DFT results

Within r²SCAN+rVV10, Bi substituting for Ba at the 180° domain wall on (100) in tetragonal BaTiO3 (with a and b clamped to SrTiO3, charge +1, defect at (0, 0, 0) of the non-polar parent's cell, one defect per 65 Å² of wall) is found to have a distance from Bi to its nearest bonded neighbour at the lowest-energy domain-wall site of 2.28 Å, a Bader partial charge of the bismuth atom at its most favorable site at the domain wall of 1.96 e, a shortest bond length of Bi in the energetically favoured domain of 2.28 Å and a q_Bader(Bi) in the preferred domain of 1.96 e.
Within r²SCAN+rVV10, tetragonal PbTiO3:Bi (Bi_Pb at a head-to-tail 90° DW, wall plane (101)) (charge +1, defect at (0, 0, 0) of the non-polar parent's cell, one defect per 89 Å² of wall) is found to have a distance from Bi to its nearest bonded neighbour at the lowest-energy domain-wall site of 2.26 Å, a Bader partial charge of the bismuth atom at its most favorable site at the domain wall of 1.96 e, a shortest bond length of Bi in the energetically favoured domain of 2.26 Å and a q_Bader(Bi) in the preferred domain of 1.97 e.